With DFT-PBEsol, we obtain for iron monoxide [P63/mmc] (remark: doubtful) a D_calc of 5.374 g cm⁻³, a unit-cell parameter a of 3.482 Å and a mean distance between the iron site and the 4 closest atoms of 2.036 Å. Experimentally, FeO (wüstite, NaCl type, Fm-3m) has a density of 5.7 g/cm³ (iron-deficient Fe1-xO).